Crystal, Symmetry, Theory, Mean ³¹P NMR shielding constant [ppm], Site-to-site variation in ³¹P NMR shielding [ppm]
SiPN3, P21, r2SCAN-L, 335, 0